Relaxed structures from a DFT study of S on P's site at the Ga core of the Lomer edge dislocation in GaP (F-43m)

They can include metastable forms and reference structures, such as a clean host or a free molecule. Learned potentials proposed many of the starting structures, and made any amorphous part.

The defect in the dipole's cell (Ga280P279S, charge +1), relaxed in r2SCAN:
560
Lattice="19.1433 -19.3605 -1.9294 19.1434 19.3605 1.9258 0 0 15.4207" pbc="T T T"
Ga 19.165 -17.303 -0.002
P 17.362 -15.869 -0.002
P 21.179 -15.919 -0.002
Ga 19.656 -11.775 -0.002
Ga 23.493 -11.807 -0.002
Ga 15.907 -11.673 -0.001
Ga 12.144 -11.508 -0.001
P 25.491 -10.457 -0.002
P 21.594 -10.392 -0.002
P 10.206 -10.255 -0.001
P 14.076 -10.263 -0.002
P 17.82 -10.34 -0.002
Ga 8.3 -6.408 -0.001
Ga 12.118 -6.424 -0.001
Ga 15.878 -6.324 -0.001
Ga 19.607 -6.238 -0.002
Ga 23.457 -6.214 -0.002
Ga 27.382 -6.126 -0.003
Ga 31.324 -6.125 -0.003
P 10.216 -5.153 -0.001
P 6.462 -5.022 -0.001
P 13.959 -5.036 -0.001
P 17.668 -4.859 -0.002
P 21.474 -4.834 -0.002
P 25.358 -4.772 -0.003
P 33.347 -4.771 -0.003
P 29.352 -4.656 -0.003
Ga 8.983 -1.17 -0.001
Ga 11.414 -1.194 -0.001
Ga 15.343 -0.979 -0.002
Ga 5.309 -0.796 0
Ga 1.463 -0.716 0
Ga 18.974 -0.73 -0.002
Ga 22.838 -0.674 -0.002
Ga 35.868 -0.671 -0.003
Ga 26.784 -0.576 -0.003
Ga 31.918 -0.575 -0.003
P 18.785 -18.648 1.926
Ga 21.394 -14.554 1.926
Ga 17.581 -14.509 1.926
P 23.404 -13.202 1.926
P 19.541 -13.141 1.926
P 15.835 -12.996 1.926
Ga 10.205 -8.966 1.927
Ga 14.067 -8.973 1.927
Ga 17.826 -9.003 1.927
Ga 21.603 -9.005 1.926
Ga 25.487 -9.026 1.926
Ga 29.351 -9.03 1.926
P 8.276 -7.699 1.926
P 12.141 -7.707 1.928
P 15.948 -7.631 1.928
P 19.694 -7.599 1.928
P 23.533 -7.616 1.926
P 27.418 -7.563 1.925
Ga 10.224 -3.863 1.918
Ga 6.58 -3.712 1.923
Ga 13.832 -3.74 1.927
Ga 17.506 -3.525 1.938
Ga 21.299 -3.461 1.926
Ga 25.229 -3.375 1.925
Ga 33.479 -3.372 1.925
Ga 29.354 -3.224 1.925
P 8.459 -2.421 1.922
P 11.99 -2.4 1.928
P 4.918 -2.13 1.928
P 19.293 -2.071 1.93
P 23.148 -2.034 1.926
P 35.557 -2.033 1.924
P 27.153 -1.928 1.925
P 31.549 -1.928 1.925
Ga 7.828 1.828 1.932
Ga 3.876 2.011 1.929
Ga 16.515 2.016 1.942
Ga 20.385 2.06 1.928
Ga 24.172 2.119 1.926
Ga 34.524 2.118 1.924
Ga 27.699 2.574 1.925
Ga 30.999 2.575 1.925
P 10.189 3.002 1.925
P 5.98 3.336 1.928
P 14.406 3.329 1.915
P 18.363 3.439 1.924
P 22.188 3.493 1.926
P 25.755 3.771 1.925
P 32.942 3.771 1.925
P 29.348 4.121 1.925
Ga 8.268 7.421 1.928
Ga 12.144 7.428 1.93
Ga 16.062 7.559 1.927
Ga 19.901 7.59 1.926
Ga 23.65 7.693 1.925
Ga 27.41 7.854 1.925
P 10.205 8.886 1.927
P 14.065 8.907 1.927
P 17.963 8.971 1.926
P 21.737 9.024 1.925
P 25.481 9.103 1.925
Ga 19.964 13.138 1.926
Ga 23.687 13.051 1.925
Ga 16.108 13.153 1.926
P 18.089 14.533 1.926
P 21.9 14.519 1.926
P 15.521 -2.181 1.979
Ga 12.488 1.907 1.975
Ga 8.302 -6.404 3.849
P 10.216 -5.145 3.847
P 12.975 0.521 3.841
P 16.145 6.155 3.85
Ga 19.166 -17.303 3.853
P 17.363 -15.869 3.853
P 21.181 -15.92 3.853
Ga 19.656 -11.775 3.854
Ga 23.493 -11.807 3.854
Ga 15.907 -11.673 3.854
Ga 12.144 -11.508 3.854
P 25.492 -10.458 3.853
P 21.593 -10.392 3.854
P 10.206 -10.255 3.855
P 14.076 -10.263 3.855
P 17.82 -10.34 3.855
Ga 12.116 -6.419 3.855
Ga 15.872 -6.318 3.855
Ga 19.604 -6.236 3.858
Ga 23.455 -6.213 3.853
Ga 27.381 -6.126 3.853
Ga 31.324 -6.125 3.853
P 6.462 -5.019 3.851
P 13.954 -5.03 3.859
P 17.667 -4.859 3.868
P 21.472 -4.832 3.855
P 25.357 -4.772 3.853
P 33.347 -4.771 3.852
P 29.351 -4.656 3.853
Ga 8.986 -1.189 3.856
Ga 11.406 -1.184 3.865
Ga 5.314 -0.794 3.857
Ga 15.089 -0.775 3.866
Ga 1.464 -0.716 3.855
Ga 18.952 -0.718 3.856
Ga 22.833 -0.671 3.854
Ga 35.868 -0.67 3.852
Ga 26.782 -0.575 3.853
Ga 31.918 -0.575 3.852
P 7.419 0.514 3.859
P 3.515 0.666 3.856
P 16.896 0.668 3.857
P 20.769 0.714 3.854
P 24.655 0.786 3.853
P 34.043 0.785 3.852
P 28.229 1.294 3.852
P 30.47 1.295 3.852
Ga 10.204 4.468 3.867
Ga 6.147 4.717 3.858
Ga 14.253 4.718 3.857
Ga 18.158 4.809 3.854
Ga 21.974 4.854 3.854
Ga 25.657 5.093 3.853
Ga 33.041 5.092 3.852
Ga 29.349 5.367 3.852
P 8.244 5.972 3.855
P 12.164 5.977 3.855
P 20.012 6.22 3.852
P 23.72 6.367 3.853
P 27.416 6.572 3.853
P 31.282 6.572 3.852
Ga 14.074 10.34 3.855
Ga 17.959 10.362 3.854
Ga 21.734 10.364 3.853
Ga 25.492 10.396 3.852
P 16.028 11.748 3.854
P 23.612 11.737 3.852
P 12.141 11.799 3.854
P 19.867 11.769 3.853
Ga 18.272 15.907 3.854
Ga 22.09 15.874 3.854
P 20.273 17.295 3.853
P 18.785 -18.648 5.781
Ga 21.394 -14.554 5.781
Ga 17.581 -14.51 5.781
P 23.405 -13.203 5.78
P 19.541 -13.141 5.781
P 15.835 -12.996 5.782
Ga 10.204 -8.964 5.782
Ga 14.066 -8.97 5.782
Ga 17.823 -9.001 5.782
Ga 21.602 -9.004 5.782
Ga 25.486 -9.026 5.78
Ga 29.351 -9.03 5.78
P 8.276 -7.696 5.778
P 12.139 -7.705 5.783
P 15.946 -7.628 5.783
P 19.692 -7.598 5.785
P 23.532 -7.616 5.781
P 27.418 -7.563 5.78
Ga 10.207 -3.877 5.782
Ga 6.573 -3.716 5.782
Ga 13.834 -3.716 5.783
Ga 17.467 -3.483 5.783
Ga 21.289 -3.456 5.781
Ga 25.225 -3.373 5.78
Ga 33.478 -3.372 5.78
Ga 29.352 -3.223 5.78
P 8.449 -2.428 5.782
P 11.964 -2.422 5.784
P 4.914 -2.13 5.784
P 15.492 -2.127 5.782
P 19.285 -2.066 5.783
P 23.144 -2.033 5.781
P 35.556 -2.033 5.779
P 27.151 -1.928 5.78
P 31.549 -1.928 5.78
Ga 7.85 1.834 5.784
Ga 12.544 1.847 5.783
Ga 3.88 2.012 5.783
Ga 16.526 2.019 5.786
Ga 20.389 2.061 5.782
Ga 24.174 2.119 5.781
Ga 34.525 2.118 5.779
Ga 27.7 2.575 5.78
Ga 30.999 2.575 5.78
P 10.204 2.989 5.783
P 5.986 3.332 5.783
P 14.42 3.332 5.781
P 18.372 3.442 5.781
P 22.192 3.494 5.781
P 25.756 3.771 5.78
P 32.942 3.771 5.78
P 29.349 4.121 5.78
Ga 8.269 7.419 5.784
Ga 12.145 7.424 5.784
Ga 16.061 7.555 5.781
Ga 19.901 7.589 5.78
Ga 23.65 7.693 5.78
Ga 27.41 7.854 5.78
P 10.206 8.884 5.782
P 14.066 8.906 5.781
P 17.962 8.969 5.78
P 21.737 9.024 5.78
P 25.481 9.103 5.78
Ga 19.964 13.137 5.781
Ga 23.688 13.053 5.779
Ga 16.108 13.152 5.782
P 18.089 14.533 5.781
P 21.9 14.519 5.781
Ga 19.166 -17.303 7.708
P 17.363 -15.869 7.708
P 21.181 -15.921 7.708
Ga 19.655 -11.775 7.708
Ga 23.493 -11.808 7.707
Ga 15.906 -11.672 7.709
Ga 12.143 -11.507 7.709
P 25.492 -10.458 7.708
P 21.594 -10.393 7.708
P 10.205 -10.254 7.709
P 14.075 -10.262 7.709
P 17.819 -10.34 7.709
Ga 8.295 -6.411 7.71
Ga 12.117 -6.414 7.709
Ga 15.87 -6.312 7.709
Ga 19.594 -6.224 7.708
Ga 23.452 -6.211 7.708
Ga 27.38 -6.125 7.707
Ga 31.323 -6.125 7.707
P 10.208 -5.156 7.709
P 6.458 -5.023 7.71
P 13.954 -5.024 7.709
P 17.655 -4.841 7.708
P 21.469 -4.83 7.708
P 25.355 -4.771 7.708
P 33.346 -4.771 7.707
P 29.351 -4.656 7.707
Ga 8.991 -1.187 7.709
Ga 11.411 -1.182 7.709
Ga 5.317 -0.792 7.71
Ga 15.084 -0.785 7.709
Ga 1.464 -0.716 7.71
Ga 18.946 -0.713 7.709
Ga 22.831 -0.67 7.708
Ga 35.868 -0.67 7.707
Ga 26.782 -0.575 7.708
Ga 31.918 -0.575 7.707
P 7.421 0.516 7.71
P 12.982 0.521 7.709
P 3.516 0.666 7.71
P 16.891 0.667 7.708
P 20.769 0.714 7.708
P 24.655 0.785 7.708
P 34.043 0.785 7.707
P 28.229 1.294 7.707
P 30.47 1.294 7.708
Ga 10.206 4.46 7.709
Ga 6.149 4.715 7.71
Ga 14.259 4.721 7.709
Ga 18.161 4.811 7.709
Ga 21.975 4.855 7.709
Ga 25.658 5.093 7.708
Ga 33.04 5.092 7.707
Ga 29.349 5.367 7.708
P 8.246 5.97 7.71
P 12.165 5.974 7.709
P 16.15 6.158 7.709
P 20.014 6.222 7.709
P 23.722 6.368 7.708
P 27.416 6.572 7.708
P 31.282 6.572 7.708
Ga 14.074 10.338 7.709
Ga 17.958 10.359 7.709
Ga 21.734 10.364 7.707
Ga 25.492 10.398 7.706
P 16.028 11.747 7.709
P 23.611 11.738 7.707
P 12.141 11.798 7.709
P 19.866 11.767 7.708
Ga 18.27 15.907 7.709
Ga 22.088 15.875 7.709
P 20.271 17.295 7.709
P 18.785 -18.648 9.636
Ga 21.394 -14.554 9.635
Ga 17.581 -14.51 9.636
P 23.404 -13.202 9.635
P 19.541 -13.141 9.635
P 15.834 -12.996 9.636
Ga 10.204 -8.964 9.637
Ga 14.066 -8.97 9.636
Ga 17.823 -9.001 9.635
Ga 21.602 -9.004 9.633
Ga 25.486 -9.026 9.634
Ga 29.351 -9.029 9.634
P 8.277 -7.696 9.641
P 12.139 -7.705 9.635
P 15.946 -7.628 9.635
P 19.692 -7.598 9.631
P 23.531 -7.616 9.635
P 27.417 -7.563 9.635
Ga 10.207 -3.877 9.636
Ga 6.573 -3.716 9.637
Ga 13.834 -3.716 9.635
Ga 17.467 -3.483 9.634
Ga 21.289 -3.456 9.635
Ga 25.225 -3.373 9.635
Ga 33.478 -3.372 9.635
Ga 29.352 -3.223 9.635
P 8.449 -2.428 9.636
P 11.964 -2.422 9.634
P 4.914 -2.13 9.636
P 15.492 -2.127 9.635
P 19.285 -2.066 9.634
P 23.144 -2.033 9.635
P 35.556 -2.033 9.634
P 27.152 -1.928 9.635
P 31.549 -1.928 9.635
Ga 7.85 1.834 9.635
Ga 12.544 1.847 9.636
Ga 3.88 2.012 9.637
Ga 16.526 2.019 9.631
Ga 20.389 2.061 9.635
Ga 24.174 2.119 9.636
Ga 34.525 2.118 9.634
Ga 27.699 2.575 9.635
Ga 30.999 2.575 9.635
P 10.204 2.989 9.636
P 5.986 3.331 9.636
P 14.42 3.332 9.637
P 18.372 3.442 9.636
P 22.192 3.494 9.636
P 25.756 3.771 9.635
P 32.942 3.771 9.635
P 29.349 4.121 9.635
Ga 8.269 7.419 9.635
Ga 12.145 7.424 9.634
Ga 16.061 7.555 9.637
Ga 19.902 7.59 9.637
Ga 23.652 7.695 9.636
Ga 27.41 7.854 9.635
P 10.206 8.884 9.637
P 14.066 8.906 9.637
P 17.962 8.969 9.638
P 21.737 9.025 9.636
P 25.483 9.106 9.636
Ga 19.963 13.137 9.636
Ga 23.685 13.051 9.635
Ga 16.108 13.152 9.636
P 18.088 14.533 9.636
P 21.898 14.518 9.636
P 17.667 -4.859 11.549
Ga 19.165 -17.303 11.563
P 17.362 -15.869 11.563
P 21.179 -15.92 11.563
Ga 19.656 -11.775 11.563
Ga 23.493 -11.807 11.562
Ga 15.907 -11.673 11.564
Ga 12.144 -11.508 11.564
P 25.491 -10.457 11.562
P 21.593 -10.392 11.562
P 10.206 -10.255 11.564
P 14.076 -10.263 11.563
P 17.82 -10.34 11.563
Ga 8.302 -6.404 11.57
Ga 12.116 -6.419 11.563
Ga 15.872 -6.318 11.563
Ga 19.604 -6.236 11.558
Ga 23.455 -6.213 11.562
Ga 27.381 -6.126 11.562
Ga 31.323 -6.124 11.562
P 10.216 -5.145 11.572
P 6.463 -5.019 11.568
P 13.954 -5.03 11.559
P 21.472 -4.832 11.561
P 25.357 -4.772 11.562
P 33.347 -4.771 11.562
P 29.351 -4.656 11.563
Ga 8.986 -1.189 11.562
Ga 11.406 -1.184 11.554
Ga 5.314 -0.794 11.563
Ga 15.089 -0.775 11.551
Ga 1.464 -0.716 11.565
Ga 18.952 -0.718 11.561
Ga 22.833 -0.671 11.563
Ga 35.868 -0.671 11.562
Ga 26.782 -0.576 11.563
Ga 31.918 -0.575 11.562
P 7.419 0.514 11.56
P 12.975 0.521 11.577
P 3.515 0.666 11.565
P 16.896 0.668 11.559
P 20.769 0.714 11.563
P 24.655 0.786 11.563
P 34.043 0.785 11.562
P 28.229 1.294 11.563
P 30.47 1.294 11.563
Ga 10.204 4.468 11.552
Ga 6.147 4.716 11.562
Ga 14.253 4.718 11.561
Ga 18.158 4.809 11.564
Ga 21.974 4.855 11.563
Ga 25.657 5.093 11.563
Ga 33.04 5.092 11.562
Ga 29.348 5.367 11.563
P 8.244 5.972 11.564
P 12.164 5.977 11.563
P 16.145 6.155 11.568
P 20.012 6.22 11.565
P 23.721 6.368 11.563
P 27.415 6.572 11.563
P 31.281 6.572 11.562
Ga 14.074 10.34 11.563
Ga 17.959 10.362 11.564
Ga 21.735 10.365 11.564
Ga 25.493 10.398 11.565
P 16.028 11.748 11.564
P 23.612 11.738 11.565
P 12.141 11.799 11.564
P 19.867 11.769 11.564
Ga 18.27 15.907 11.564
Ga 22.088 15.875 11.563
P 20.271 17.295 11.563
P 15.521 -2.181 13.439
Ga 12.488 1.907 13.443
P 18.784 -18.648 13.491
Ga 21.393 -14.554 13.491
Ga 17.581 -14.509 13.491
P 23.404 -13.202 13.49
P 19.541 -13.141 13.491
P 15.835 -12.996 13.491
Ga 10.205 -8.966 13.492
Ga 14.067 -8.973 13.491
Ga 17.826 -9.003 13.491
Ga 21.603 -9.005 13.49
Ga 25.487 -9.026 13.49
Ga 29.351 -9.029 13.49
P 8.276 -7.699 13.493
P 12.141 -7.707 13.49
P 15.948 -7.631 13.49
P 19.694 -7.599 13.489
P 23.533 -7.616 13.49
P 27.418 -7.563 13.49
Ga 10.224 -3.863 13.501
Ga 6.581 -3.712 13.496
Ga 13.833 -3.74 13.492
Ga 17.506 -3.525 13.479
Ga 21.299 -3.462 13.49
Ga 25.229 -3.375 13.49
Ga 33.479 -3.372 13.49
Ga 29.354 -3.224 13.49
P 8.46 -2.421 13.497
P 11.99 -2.4 13.491
P 4.918 -2.13 13.492
P 19.293 -2.072 13.487
P 23.148 -2.034 13.49
P 35.557 -2.033 13.49
P 27.153 -1.928 13.49
P 31.549 -1.928 13.49
Ga 7.829 1.827 13.487
Ga 3.876 2.011 13.492
Ga 16.515 2.016 13.475
Ga 20.385 2.06 13.489
Ga 24.172 2.119 13.491
Ga 34.524 2.118 13.489
Ga 27.698 2.574 13.49
Ga 30.999 2.575 13.49
P 10.189 3.002 13.493
P 5.98 3.336 13.491
P 14.406 3.329 13.504
P 18.363 3.439 13.493
P 22.188 3.494 13.491
P 25.755 3.771 13.49
P 32.942 3.771 13.49
P 29.348 4.121 13.49
Ga 8.268 7.421 13.491
Ga 12.144 7.428 13.489
Ga 16.062 7.559 13.491
Ga 19.901 7.59 13.492
Ga 23.65 7.693 13.491
Ga 27.41 7.854 13.491
P 10.205 8.886 13.492
P 14.065 8.907 13.492
P 17.963 8.971 13.492
P 21.737 9.024 13.491
P 25.481 9.103 13.491
Ga 19.964 13.138 13.491
Ga 23.688 13.053 13.492
Ga 16.108 13.153 13.492
P 18.089 14.533 13.492
P 21.9 14.519 13.491
P 7.411 0.522 15.42
S 12.966 0.591 15.419
P 3.513 0.667 15.421
P 16.903 0.687 15.419
P 20.774 0.717 15.419
P 24.656 0.786 15.419
P 34.043 0.785 15.417
P 28.229 1.295 15.418
P 30.469 1.294 15.418
Ga 10.206 4.476 15.42
Ga 6.147 4.716 15.42
Ga 14.254 4.734 15.419
Ga 18.157 4.811 15.419
Ga 21.973 4.855 15.419
Ga 25.657 5.093 15.418
Ga 33.04 5.092 15.418
Ga 29.348 5.367 15.418
P 8.243 5.974 15.42
P 12.163 5.983 15.42
P 16.148 6.161 15.419
P 20.012 6.22 15.419
P 23.72 6.367 15.418
P 27.416 6.572 15.418
P 31.282 6.571 15.417
Ga 14.074 10.34 15.419
Ga 17.959 10.363 15.419
Ga 21.734 10.365 15.419
Ga 25.492 10.397 15.419
P 16.028 11.748 15.42
P 23.612 11.737 15.419
P 12.141 11.799 15.42
P 19.867 11.769 15.419
Ga 18.272 15.907 15.419
Ga 22.091 15.875 15.418
P 20.273 17.295 15.419
